Computed values

Crystal  Symmetry  Theory  Heat of formation [eV per atom]
CaRh2GaGe  I4mm  DFT-r2SCAN  -0.83